Computed values

## α-Tl₂Te₂O₅
r²SCAN+rVV10 shifted to the HSE06 gap results
refractive index n at 48° from [100] (λ = 589 nm): 2.30
RI at 589 nm (22° from the c axis): 2.40
n_b(589 nm): 2.47

## TaRh₂Au in Pmmn, No. 59
r2SCAN results
spectral reflectance R(λ) at 450 nm: 53 %
spectral reflectance R(λ) at 550 nm: 57 %
spectral reflectance R(λ) at 633 nm: 55 %
spectral reflectance R(λ) at 650 nm: 55 %